Computed values

| Crystal | Symmetry | Theory | Site moments without the 4f moments of Nd (Ce) [μB] |
|---|---|---|---|
| rhombohedral Cs$_4$Ce$_3$NdS$_8$ | #166 | r2SCAN+rVV10 | 0.99 |